Task: estimate the LDA result for AgCd2AlTe4 in I-42m.
Answer: orientationally averaged effective hole mass (harmonic average) 0.197 mₑ

Task: estimate the r²SCAN result for BaZrV2O8 in P-3m1 (remark: doubtful).
Answer: orientationally averaged effective hole mass (harmonic average) 2.111 mₑ

Q: What does OFR2 give for Sc2Te3 in R-3c?
A: The orientationally averaged effective hole mass (harmonic average) is 0.171 mₑ.

Q: What does r²SCAN give for Na2AgTlBr3Cl3 in P1 (remark: doubtful)?
A: The orientationally averaged effective hole mass (harmonic average) is 1.575 mₑ.

Q: What does r²SCAN+SOC give for BaSrAsI in R3m?
A: The orientationally averaged effective hole mass (harmonic average) is 0.808 mₑ.

Q: What does LDA+U give for Zn2SeTe in I-42d?
A: The orientationally averaged effective hole mass (harmonic average) is 0.251 mₑ.

Task: estimate the r²SCAN+D3(BJ) result for Po3TeCl4 in Cm (remark: doubtful).
Answer: orientationally averaged effective hole mass (harmonic average) 1.336 mₑ

Q: What does MS-PBEl give for Cu2CdTiS2Se2 in C2 (remark: doubtful)?
A: The orientationally averaged effective hole mass (harmonic average) is 0.942 mₑ.

Q: What does TASK give for Zn4CdS5 in I-4m2?
A: The orientationally averaged effective hole mass (harmonic average) is 0.489 mₑ.

Task: estimate the r²SCAN result for KHgBiBr3Cl3 in P1 (remark: doubtful: two programs disagree under PBEsol).
Answer: orientationally averaged effective hole mass (harmonic average) 2.779 mₑ

Q: What does r²SCAN give for SrZnP in C2/m?
A: The orientationally averaged effective hole mass (harmonic average) is 0.852 mₑ.

Q: What does PBEsol give for Rb4ZnAs2 in R-3m?
A: The orientationally averaged effective hole mass (harmonic average) is 1.725 mₑ, the Hill shear modulus is 6.85 GPa, the aggregate Young's modulus Y (VRH) is 17.79 GPa, the elastic stiffness coefficient c11 is 25.95 GPa and the elastic stiffness coefficient c12 is 9.37 GPa.

Task: estimate the r²SCAN+D4 result for Cs2LiAg3F6 in C2 (remark: doubtful).
Answer: orientationally averaged effective hole mass (harmonic average) 3.385 mₑ

Q: What does PBEsol+D3(BJ) give for K2GaH5 in P4/mmm?
A: The orientationally averaged effective hole mass (harmonic average) is 0.591 mₑ, the Hill shear modulus is 17.89 GPa, the aggregate Young's modulus Y (VRH) is 43.10 GPa, the elastic stiffness coefficient c11 is 48.48 GPa and the elastic stiffness coefficient c12 is 0.18 GPa.

Q: What does PBEsol give for LiScPtSn in F-43m?
A: The orientationally averaged effective hole mass (harmonic average) is 0.350 mₑ, the Hill shear modulus is 63.76 GPa, the aggregate Young's modulus Y (VRH) is 161.9 GPa, the elastic stiffness coefficient c11 is 164.3 GPa and the elastic stiffness coefficient c12 is 93.53 GPa.

Task: estimate the LDA result for Na2YBiO4 in P2/m.
Answer: orientationally averaged effective hole mass (harmonic average) 0.913 mₑ